DFT results

Compound & Symmetry & System & Functional & Remark & Result \\
\hline
YWN₃ & Pmc2₁, orthorhombic & - & HSE06 & - & strong optical absorption onset E_onset at 10 μm⁻¹ 3.361 eV; reflectance at 589 nm 27.32 %; real refractive index (589 nm) 3.190; extinction coefficient at 589 nm 0.000; real refractive index (193 nm) 2.746; extinction coefficient at 193 nm 1.842 \\
BaSbTe₂F & P2₁/c, monoclinic & in the BaSbSe₂F lattice & rVV10 & - & calculated electronic band gap 0.00 eV \\
EuOI (europium oxyiodide) & P4/nmm, tetragonal & - & HSE06+D3(BJ) & doubtful & calculated electronic band gap 1.29 eV \\
AgCuAlInS₄ & I4̄, tetragonal & - & HSE06 & - & calculated direct gap Eg,dir 1.739 eV \\
Ni₈AgAu₃ & P6̄m2, hexagonal & - & LDA & doubtful: it includes the strain energy of another functional's geometry & formation enthalpy 0.31 eV/atom \\
CuMoF₆ & P6₃/mmc, hexagonal & - & r²SCAN & - & formation enthalpy -2.06 eV/atom \\
Ca2LuRuO6 & P4/mmm & - & r²SCAN & - & formation enthalpy -2.45 eV/atom \\
IrPt₂AgO₆ & R3, rhombohedral & - & SevenNet-0 (machine-learned potential) & - & volume per atom 11.9 Å3/atom \\
wurtzite AlN & P63mc & +3% shear strain between [1-100] and [11-20] & HSEsol & doubtful: the result may have an error that comes from the set-up or the analysis & directionally averaged hole effective mass (harmonic mean) 0.674 mₑ \\
MnCo₂Ge & Fm3̄m, cubic & (001) biaxial strain, ε = +1.6% & r²SCAN & doubtful: two programs disagree under PBEsol & real refractive index (589 nm) 4.283; extinction coefficient at 589 nm 1.469 \\
Zr2NiS4 & Cm & -4.5% uniaxial strain along [010], other dimensions held & r²SCAN & - & total energy per atom referenced to zero strain 24.05 meV per atom; stress along the uniaxial loading direction (positive for tension) -9.029 GPa \\
Ba₄Ta₂O₉ & P6₃/m, hexagonal & uniaxial [11̄00] strain of -1.2% & r²SCAN & - & average Poisson strain 0.407 % \\
C16H8N2 & P-1 & at 4 GPa & r2SCAN+D3(BJ) & - & conduction-band effective mass 1.40 mₑ \\
Pd2AuAgSn4 & P-3m1 & +1.5% uniaxial strain along [0001] & r²SCAN & - & average Poisson strain -0.503 % \\
Mg₆Te₅Se & C2/m, monoclinic & uniaxial [010] strain of -2.4% & r²SCAN & - & conduction-band effective mass 0.24 mₑ \\
Mn₃P & I4̄, tetragonal & uniaxial [001] strain of -1.6% & r²SCAN & - & net magnetic moment μ 2.33 μB per atom \\